Calculated properties

When the reaction Si-C + NH3 → Si-NH2 + H-C of one molecule with one Si-C bond in Si36N22C28H54 model of a-SiCN:H at 39 at% H (1.92 Å bond selected for a low-energy activated complex, first shell of 2 N and 2 C for the attacked Si, 1 H and 3 Si for the leaving C, Si–C–neighbor angles 93°, 102°, 146°) is calculated with r2SCAN+rVV10 (remark: not checked against measurements; the glass is a bond-switching model), the E(pre-reaction complex) − E(empty glass) − E(free molecule) is -0.45 eV.
When an isolated pair of neutral Kr and Lu atoms (lowest electronic state found, relative to the separate atoms) is calculated with scalar-relativistic MP2 (remark: not checked against measurements; less sure, as one determinant describes the pair poorly), the interaction energy at a separation of 3 Å is 0.399 eV, the interaction energy at a separation of 3.25 Å is 0.187 eV and the interaction energy at a separation of 3.5 Å is 0.092 eV.
When a N interstitial defect (N(i)) in cubic Co (cobalt) in Fm-3m, No. 225 (ferromagnetic, lowest-energy site, N coordinated by 6 Co, referenced to NH3 with H2 released) is calculated with PBEsol on rescaled RPBE geometries (remark: the same calculation in RPBE missed its lab check on heats of solution), the energy of solution ΔE_sol (ZPE not included) is 0.94 eV and the solution energy including RPBE zero-point energy is 0.52 eV.
We ran rev-vdW-DF2 on r2SCAN+rVV10 geometries on one Sc atom adsorbed on free-standing monolayer h-BN perforated by a six-atom (one-ring) hole (remark: the same calculation in r2SCAN+rVV10 missed its lab check) and found that its maximum binding energy over all sites, relative to the free atom (positive = bound) is 7.13 eV and its lowest-energy-site energy with respect to an adatom on the pristine monolayer is -6.60 eV.
We ran DFT (r2SCAN) on an O atom (neighbours Zn at 1.90 Å (which has 5 O), In at 2.01 Å (4 O), In at 2.03 Å (5 O)) in low-density amorphous InGaZnO4 (4.75 g/cm³) (quenched structure 2, no defects) (remark: not checked against measurements; a learned potential made the glass) and found that its initial-state ΔBE(O 1s) vs. the O mean in the defect-free film is -0.59 eV.
We ran transition-state theory with Eckart tunneling on ωB97M-V//ωB97X-D3(BJ) on the gas-phase abstraction Ru(C2H5)Cp(CO)2 + OH → Ru(C2H4)Cp(CO)2 + H2O (remark: not checked against measurements; overstated, as the saddle lies below the reactants) and found that its decadic logarithm of the fraction of reactive collisions in the infinite-pressure limit at 100 °C is -3.6, its decadic logarithm of the fraction of reactive collisions in the infinite-pressure limit at 200 °C is -3.7, its decadic logarithm of the fraction of reactive collisions in the infinite-pressure limit at 300 °C is -3.8 and its decadic logarithm of the fraction of reactive collisions in the infinite-pressure limit at 400 °C is -3.8.
We ran HSE06 on r2SCAN+rVV10 geometries on monoclinic (P21/c) ZrO2 with La on 3.12% and Gd on 3.12% of cation sites and compensating vacancies on 1.56% of O sites (no applied stress, one SQS realization with cell contents Zr30LaGdO63) (remark: not checked against measurements; 4f levels left out) and found that its HOMO energy relative to the polar Pca2_1 phase, anion-aligned is 0.00 eV and its E_CBM − E_CBM(polar Pca21 phase), aligned at the anions is 0.07 eV.
When a pseudomorphic Pt film on the bare TiC(100) surface (3-layer film) is calculated with r2SCAN+rVV10, the workfunction is 5.61 eV, the minimum first-layer–substrate C distance is 1.99 Å, the Bader charge q per atom, first atomic layer is -0.19 e, the top-layer spin magnetic moment per atom (Hirshfeld, absolute value) is 0.00 μB and the top-layer d-band centroid relative to the Fermi energy is -2.05 eV.
We ran DD-r2SCAN on S at the O position (SO) in monoclinic hafnia in P2_1/c, No. 14 (at the O site with 3 Hf neighbors (average distance 2.08 Å), spin moment 0 μB in the +6 charge state and 1 μB in the +5 charge state, with the +5 charge state in a metastable structure) (remark: it has rearranged away from the named sites; the same atoms are lower as another defect; one charge is never the lowest (negative U); an unsure charge correction; the carrier changes its orbital on the way; the host also self-traps holes; such barriers missed their lab check, and real ones can be far lower) and found that its classical activation energy for hole capture at charge +5, from the CC diagram is 0.03 eV and its hole capture barrier from Marcus theory (initial charge state +5) is 0.11 eV.
We ran PBEsol (partly with r2SCAN force constants) + T-matrix and Boltzmann transport on Co at the Al position (CoAl) in alpha-aluminum oxide (neutral, defect concentration 1 × 10²⁰ cm⁻³) (remark: the same calculation in r2SCAN missed its lab check) and found that its average inverse relaxation time for phonon-defect scattering at 2 THz is 0.19 ns⁻¹, its average inverse relaxation time for phonon-defect scattering at 3 THz is 1.1 ns⁻¹, its average inverse relaxation time for phonon-defect scattering at 4 THz is 3.8 ns⁻¹, its average inverse relaxation time for phonon-defect scattering at 6 THz is 26 ns⁻¹, its average inverse relaxation time for phonon-defect scattering at 8 THz is 33 ns⁻¹ and its average inverse relaxation time for phonon-defect scattering at 12 THz is 57 ns⁻¹.
We ran HSE06 on r2SCAN geometries on an O atom (bonded to 4 Zn; 2.99 Å from the defect) at an O vacancy holding one H (charge +1; as H on metal; the missing O was bonded to 4 Zn; nearest metals Zn at 1.9 Å, Zn at 2.0 Å, Zn at 2.0 Å, Zn at 2.8 Å and Zn at 3.1 Å) in indium zinc oxide (amorphous, 1 In per 5 Zn) (remark: such values missed their lab check; a learned potential made the glass) and found that its ¹⁷O quadrupolar coupling constant C_Q is 2.45 MHz.
When the SiF(ads) layer on HfSi(210) (Si-term., b < c < a) (supercell area of 1.07 nm²) is calculated with rev-vdW-DF2, the surface work function at 11.2 adsorbates/nm² is 6.59 eV, the adsorbate Bader charge, averaged over the adlayer, at 11.2 adsorbates/nm² is -0.23 e, the surface work function at 12.2 adsorbates/nm² is 6.59 eV, the adsorbate Bader charge, averaged over the adlayer, at 12.2 adsorbates/nm² is -0.21 e, the surface work function at 13.1 adsorbates/nm² is 6.66 eV and the adsorbate Bader charge, averaged over the adlayer, at 13.1 adsorbates/nm² is -0.20 e.
We ran HSE06//r2SCAN+rVV10 on the reaction HF(g) → HF(surface, split or whole) on rearranged configuration of a-SiO2 with surface OH after HF adsorption at 4.1 molecules/nm² (1.45 nm² supercell) (remark: not checked against measurements; a rebuilt layer, which a real surface needn't reach; one patch of a glass that a learned potential made) and found that its avg. reaction energy, zero to current coverage is -0.84 eV and its mean energy of reaction for raising the coverage from 2.8 per nm² to this value is -0.86 eV.
We ran HSE06 on r2SCAN geometries on an O atom (bonded to 1 Ga and 2 Zn; 3.55 Å from the defect) at an O vacancy (charge 0; the missing O was bonded to 1 In and 2 Ga; nearest metals Ga at 1.2 Å, In at 1.9 Å, Ga at 2.1 Å, Ga at 3.3 Å and Zn at 3.4 Å) in In-Ga-Zn oxide (amorphous, 2:1:2 metal atomic ratio) (remark: such values missed their lab check; a learned potential made the glass; it may ionize in a larger cell) and found that its ¹⁷O quadrupolar coupling constant C_Q is 5.45 MHz.
We ran ωB97M-V//ωB97X-D3(BJ) on the gas-phase electron-impact dissociative ionization e + CBrI3 → CI3⁺ + Br + 2e and found that its minimum energy thermochemically required for the reaction at 0 K is 9.67 eV.
We ran harmonic transition-state theory on RPBE//rev-vdW-DF2 on *CoCl2 + *SiI3 → *CoCl + *SiClI3 on Si-terminated CoSi2(111) (remark: further bonds break past the saddle) and found that its log₁₀(k1/s⁻¹), forward step, per site with θ = 1 for each adsorbed reactant, T = 200 °C is 1.8, its log₁₀(k1/s⁻¹), forward step, per site with θ = 1 for each adsorbed reactant, T = 300 °C is 3.8, its log₁₀(k1/s⁻¹), forward step, per site with θ = 1 for each adsorbed reactant, T = 400 °C is 5.2 and its log10 of the reverse rate constant in s⁻¹ at 300 °C, per site at unit coverages is 9.0.
We ran r2SCAN+rVV10 on Lu-doped layered hexagonal Al0.83Sc0.17N (16.7% of cation sites, layers held flat) (no applied stress, one SQS realization with cell contents Al32Sc8Lu8N48) and found that its cell volume divided by the number of cation sites is 22.58 Å^3 and its lattice parameter ratio c/a is 1.264.
We ran ωB97X-D3(BJ) on gaseous Zr(OMe)4(OH2)⁻ (doublet, in loosely held pieces, anion of: aquatetramethoxozirconium) (remark: the ion is at best metastable) and found that its Hirshfeld charge on Zr is 0.55 e and its Hirshfeld spin population on the Zr atom is 0.86.
We ran r2SCAN+rVV10 on an isolated H2 molecule on unsupported graphene with a V6 pore (one hexagon removed) lined by 6 N atoms in place of C (remark: r2SCAN+rVV10 missed its lab check on the few such cases measured; the molecule can also react with the sheet) and found that its permeation transition-state energy relative to the gas phase is 0.105 eV, its physisorption energy (negative if bound) is -0.087 eV and its penetration barrier relative to the physisorption minimum is 0.192 eV.
When the reaction SiH3* → SiH2* + H* (further dissociation; following SiH4 → SiH3* + H*; the grafted Si is bonded to three W of the surface) on bare W(110) (1.13 nm² cell) is calculated with r2SCAN+rVV10, the TS bond length of the Si–H bond that is cleaved is 2.04 Å and the lower bound on the imaginary mode frequency at the first-order saddle point is 525 cm⁻¹.
When *MoI4 + *SiCl3 → *MoI3 + *SiCl3I on Si-terminated Mo3Si(110) is calculated with harmonic transition-state theory on r2SCAN+rVV10//rev-vdW-DF2 (remark: the same calculation in rev-vdW-DF2 missed its lab check on barriers), the log₁₀(k1/s⁻¹), forward step, per site with θ = 1 for each adsorbed reactant, T = 200 °C is 5.9, the log₁₀(k1/s⁻¹), forward step, per site with θ = 1 for each adsorbed reactant, T = 300 °C is 7.1 and the log₁₀(k1/s⁻¹), forward step, per site with θ = 1 for each adsorbed reactant, T = 400 °C is 7.9.
When Pca2₁ HfO2 with 9.38% Mg on cation sites, compensated by vacancies on 4.69% of O sites (at zero stress, single quasirandom Hf29Mg3O61 supercell without domain walls, tensor axes: 1 long axis, 3 along P (P = 0 in fluorite)) is calculated with hybrid DFT (HSE06) (remark: not checked against measurements), the elastic stiffness coefficient c11 (Voigt notation) is 323 GPa, the elastic stiffness coefficient c22 (Voigt notation) is 380 GPa, the elastic stiffness coefficient c33 (Voigt notation) is 382 GPa, the elastic stiffness coefficient c23 (Voigt notation) is 120 GPa, the elastic stiffness coefficient c13 (Voigt notation) is 96 GPa and the elastic stiffness coefficient c12 (Voigt notation) is 125 GPa.
We ran scalar-relativistic r2SCAN on an isolated pair of neutral Mg and In atoms (lowest electronic state found) and found that its E_HOMO at R = 1.8 Å is -4.34 eV, its E_HOMO at R = 2 Å is -4.16 eV, its E_HOMO at R = 2.2 Å is -3.90 eV, its E_HOMO at R = 2.4 Å is -3.69 eV, its E_HOMO at R = 2.6 Å is -3.52 eV and its E_HOMO at R = 2.8 Å is -3.38 eV.
We ran B2GP-PLYP-D3(BJ)//ωB97X-D3(BJ) on the polar dissociation of an isolated MoHCl2 molecule to MoCl2⁺ and H⁻ by electron impact (remark: not checked against measurements) and found that its minimum energy thermochemically required for the reaction at 0 K is 10.46 eV.
We ran r2SCAN + transition-state theory on an O vacancy in amorphous In-Ga-Zn oxide (In:Ga:Zn = 1:1:4) (156-atom sample no. 3) (remark: a learned potential made the glass; not checked against measurements) and found that its log D (base 10, D in cm²/s) for the +2 charge state at 100 °C is -19.1, its log D (base 10, D in cm²/s) for the +2 charge state at 200 °C is -15.3, its log D (base 10, D in cm²/s) for the +2 charge state at 300 °C is -12.8 and its log D (base 10, D in cm²/s) for the +2 charge state at 400 °C is -11.1.
We ran BEEF-vdW on rescaled rev-vdW-DF2 geometries on stepped Ir(211) with one top-plane Ir atom replaced by Ta (remark: the same calculation in rev-vdW-DF2 missed its lab check on pure metals) and found that its E_f(Ta_Ir) with respect to solid Ta and Ir is -1.52 eV and its energy of the impurity at this site relative to the same kind of site 4.6 Å deep (negative means more stable here) is 0.47 eV.
We ran r2SCAN molecular dynamics on the recoil ejection of Cl from the surface of Cl/Si(100)-(2×1) (two Cl per dimer, one on each atom) (kick 25° from the outward normal at a random open azimuth to the Cl atom, which has 1 Cl-Si bond to the surface and is outermost, 1.18 nm² cell at 0 K, one trajectory after a recoil of 5.119 eV) and found that its out-of-plane kinetic energy of the chlorine atom at 12.07 fs is 3.10 eV, its out-of-plane kinetic energy of the chlorine atom at 25.04 fs is 1.97 eV, its out-of-plane kinetic energy of the chlorine atom at 44.82 fs is 1.01 eV, its out-of-plane kinetic energy of the chlorine atom at 67.36 fs is 0.63 eV and its out-of-plane kinetic energy of the chlorine atom at 95.19 fs is 0.50 eV.
We ran PBE0-D3(BJ) on gaseous Cu(nacnac)(C2Me2) (C2Me2: 2-butyne, nacnac: N,N'-dimethyl-2,4-pentanediiminato) and found that its μ is 1.31 D, its energy of the highest occupied molecular orbital is -4.91 eV, its calculated HOMO/LUMO gap, ΔEH-L is 4.67 eV, its ZPVE is 737.8 kJ mol⁻¹, its standard-state entropy at 298 K is 554 J/(mol K) and its harmonic wavenumber of the strongest infrared band is 1550 cm⁻¹.
We ran LDA on rescaled PBEsol geometries on the step along [011] on the (100) surface of TiN in Fm-3m (unreconstructed, one layer high, from the vicinal (9 -1 1) surface with terraces 13.4 Å wide, lowest-energy edge termination in PBEsol at midway chemical potentials, whose least coordinated atom is N with 3 neighbours, with 0.5 more N atoms per period than the crystal and its terraces would have) (remark: such dipoles came out smaller than the few measured ones) and found that its step dipole moment per repeat unit (positive when it reduces the work function) is -0.592 D.
We ran CCSD(T)//ωB97X-D3(BJ) on gaseous CoFCl2 (name: dichlorofluorocobalt) (remark: not checked against measurements) and found that its first vertical ionization energy is 11.67 eV, its adiabatic IE with rearrangement upon ionization is 10.99 eV, its vertical electron affinity EA_v is 3.94 eV and its adiabatic electron affinity Eea is 4.26 eV.
We ran B2GP-PLYP-D3(BJ)//ωB97X-D3(BJ) on the gas-phase dissociative ionization e⁻ + ZnCl2(SMe2) → ZnCl2⁺ + Me2S + 2 e⁻ (remark: not checked against measurements) and found that its minimum energy thermochemically required for the reaction at 0 K is 12.50 eV.
When one HCl molecule in phosphosilicate glass (PSG) with P:Si = 1:8 (Si32P4O74 model) (at one supercell's bottleneck, ringed by 8 Si and 8 O atoms and centred 2.17 Å from the nearest atom of the empty host, with a closest H–O contact of 2.29 Å) is calculated with PBE0-D3(BJ) on r2SCAN+rVV10 geometries (remark: not checked against measurements; the glass is a bond-switching model; for the intact gas, which may also react with the glass), the percolation barrier for permeation through the glass, measured from the free gas is 1.13 eV and the overall diffusion barrier along the optimal minimum-energy path (MEP) through the glass, referenced to the lowest-energy site is 1.58 eV.